Computed values

| Crystal | Case | Functional | Remark | Result |
|---|---|---|---|---|
| amorphous oxide of In and Ga in the atomic ratio 1:1 | In atom (bonded to 5 O; 2.55 Å from the defect) at interstitial H (charge +1; as a hydroxyl; nearest metals Ga at 2.4 Å, Ga at 2.5 Å, In at 2.6 Å, In at 2.6 Å and In at 2.7 Å) | r2SCAN | not checked against measurements; a learned potential made the glass; without the cell's charged background, about 0.2 eV higher per unit of positive charge; with the core hole its sign may differ | initial-state In 1s binding-energy shift (relative to its element's mean in the defect-free film) -0.11 eV; initial-state In 1s binding-energy shift (relative to the same atom without the defect) 0.23 eV |
| added hydrogen atom in amorphous W2C | average over simulation cells, without tunneling correction | PBEsol + harmonic transition-state theory on rescaled r2SCAN geometries and vibrations | not checked against measurements; for H in metallic glasses such barriers are mostly above the measured ones; a learned potential made the glass; may be off by several orders of magnitude | log10 of the diffusivity in m²/s (25 °C) -22.3; log10 of the diffusivity in m²/s (100 °C) -19.1; log10 of the diffusivity in m²/s (400 °C) -13.4 |
| surface reaction SiH(CH3)3(ads) → SiH(CH3)2(ads) + CH3(ads) on (CH3)3CN-covered Mo(110) (2.9 (CH3)3CN per nm²) | periodic surface cell of 1.75 square nanometres | harmonic transition-state theory on RPBE//rev-vdW-DF2 | only an estimate, as no saddle converged; may be too fast, as any rise to the separated fragments isn't counted; the reactant is unbound in this method, so this means little | log10 of the forward rate constant in s⁻¹ (200 °C) -13.7; log10 of the forward rate constant in s⁻¹ (300 °C) -9.5; log10 of the forward rate constant in s⁻¹ (400 °C) -6.6 |
| clean Ge(100)-p(2×2) with buckled dimers | band of the Mo-Ge stretch of Ge bonded to three Ge and Mo (mixed with the motion of the slab's own bonds; one mode per cell) at the reacting site after the step MoO2Cl* → MoO2* + Cl* (earlier: MoO2Cl2 dissociates at its bond to Cl), slab model with a cell area of 1.3 nm² | PBEsol | not checked against measurements; the product may have lower forms; rough, from few k-points | infrared intensity (per cell, summed over both in-plane directions) 2.4 km/mol |